{"formula": "wurtzite GaN", "sg": "P63mc", "case": "iron-germanium pair (Fe_{Ga}–Ge_{Ga}), charge 0, spin 2, about C1 symmetry, nucleus: Ga with 4 N at 1.91 to 1.96 Å, 3.19 Å from the atom with the most spin", "xc": "DD-PBE0 on HSE06 geometries", "remark": "the isotropic part lacks core polarization", "A_iso(⁶⁹Ga) [MHz]": 8.85, "anisotropic part (A∥ − a_iso)/2 of the ⁶⁹Ga hyperfine interaction [MHz]": 0.76}